With r2SCAN+rVV10, we obtain for tetragonal HfO2:Ce (P42/nmc, Ce at 6.25% of cations) (epitaxially strained to the (111) plane of the polar phase at -1% biaxial strain, in its own lowest-energy orientation, single Hf30Ce2O64 SQS) (remark: the tetragonal cell is distorted, and is tetragonal only on average) an ECN of Ce of 6.7, an average length of bonds to Ce of 2.268 Å, an ECN of Hf of 6.2, an average length of bonds to Hf of 2.116 Å, an ECN of O of 3.2 and an average length of bonds to O of 2.126 Å. With r2SCAN+rVV10, we obtain for Hf0.5Zr0.5O2 (Pca2₁) doped with Ce at 6.25% of the cation sublattice (epitaxially strained to the (001) plane of the polar phase at -2% biaxial strain, in its own lowest-energy orientation, single Hf15Zr15Ce2O64 SQS) an ECN of Ce of 6.6, an average length of bonds to Ce of 2.260 Å, an ECN of Hf of 6.8, an average length of bonds to Hf of 2.134 Å, an ECN of Zr of 6.7 and an average length of bonds to Zr of 2.145 Å. With r2SCAN+rVV10, we obtain for monoclinic ZrO2 (P21/c) alloyed with Ce at 12.5% of the metal sites (epitaxially strained to the (001) plane of the polar phase at 0% biaxial strain, in its own lowest-energy orientation, single Zr28Ce4O64 SQS) an ECN of Ce of 6.7, an average length of bonds to Ce of 2.255 Å, an ECN of Zr of 6.7, an average length of bonds to Zr of 2.146 Å, an ECN of O of 3.4 and an average length of bonds to O of 2.156 Å. With r2SCAN+rVV10, we obtain for monoclinic ZrO2 (P21/c) alloyed with Ce at 6.25% of the metal sites (epitaxially strained to the (001) plane of the polar phase at -1% biaxial strain, in its own lowest-energy orientation, single Zr30Ce2O64 SQS) an ECN of Ce of 6.6, an average length of bonds to Ce of 2.241 Å, an ECN of Zr of 6.7, an average length of bonds to Zr of 2.135 Å, an ECN of O of 3.4 and an average length of bonds to O of 2.140 Å.